PET-OMAD-S (machine-learned potential) predicts that CaIrGaZn in #160 has an elastic stiffness c44 of 17.05 GPa, a polycrystalline Poisson's ratio ν (Hill average) of 0.344, a longitudinal wave speed c$_L$ in a polycrystal of 3.529 km s⁻¹, a polycrystalline shear wave velocity of 1.719 km s⁻¹ and a Debye temperature Θ$_D$ from the average sound velocity of 210.7 K. PET-OMAD-S (machine-learned potential) gives KMgSb in #129 an elastic stiffness c44 of 11.44 GPa, a polycrystalline Poisson's ratio ν (Hill average) of 0.240, a longitudinal wave speed c$_L$ in a polycrystal of 3.583 km s⁻¹, a polycrystalline shear wave velocity of 2.097 km s⁻¹ and a Debye temperature Θ$_D$ from the average sound velocity of 220.2 K. PET-OMat-S (machine-learned potential) gives NbRhNi in #194 an elastic stiffness c44 of 47.02 GPa, a polycrystalline Poisson's ratio ν (Hill average) of 0.379, a longitudinal wave speed c$_L$ in a polycrystal of 5.476 km s⁻¹, a polycrystalline shear wave velocity of 2.416 km s⁻¹ and a Debye temperature Θ$_D$ from the average sound velocity of 334.8 K. MACE-MPA-0+D3(BJ) (machine-learned potential) gives Li$_2$SnGeBr$_6$ in #146 an elastic stiffness c44 of 9.77 GPa, a polycrystalline Poisson's ratio ν (Hill average) of 0.316, a longitudinal wave speed c$_L$ in a polycrystal of 2.741 km s⁻¹, a polycrystalline shear wave velocity of 1.422 km s⁻¹ and a Debye temperature Θ$_D$ from the average sound velocity of 157.0 K. EAM (force field) predicts that Ti2PtAl3 in P3m1 (remark: doubtful: it relaxed to a cell whose proportions differ from the given one's by over 8%) has an elastic stiffness c44 of 25.84 GPa, a polycrystalline Poisson's ratio ν (Hill average) of 0.348, a longitudinal wave speed c$_L$ in a polycrystal of 4.767 km s⁻¹, a polycrystalline shear wave velocity of 2.300 km s⁻¹ and a Debye temperature Θ$_D$ from the average sound velocity of 302.5 K. PET-OMAD-S (machine-learned potential) gives CaAl$_2$Cu$_4$ in #139 an elastic stiffness c44 of 38.15 GPa, a polycrystalline Poisson's ratio ν (Hill average) of 0.295, a longitudinal wave speed c$_L$ in a polycrystal of 5.248 km s⁻¹, a polycrystalline shear wave velocity of 2.829 km s⁻¹ and a Debye temperature Θ$_D$ from the average sound velocity of 383.9 K. PBEsol predicts that Sr4ZnAl in P4/mmm has an elastic stiffness c44 of 15.18 GPa, an isotropically averaged Drude plasma energy of 3.073 eV, a Drude ħω_p (ab-plane component) of 3.209 eV, an intraband plasma frequency ω$_p$ (E ∥ c) of 2.780 eV, a product of resistivity and electron mean free path, averaged over directions of 24.39 10⁻¹⁶ Ω m² and a basal-plane ρλ of 21.40 10⁻¹⁶ Ω m². PET-OMat-S (machine-learned potential) gives Mg$_3$Hg$_3$S$_4$Se$_2$ in #99 an elastic stiffness c44 of 29.46 GPa, a polycrystalline Poisson's ratio ν (Hill average) of 0.291, a longitudinal wave speed c$_L$ in a polycrystal of 3.885 km s⁻¹, a polycrystalline shear wave velocity of 2.110 km s⁻¹ and a Debye temperature Θ$_D$ from the average sound velocity of 253.7 K.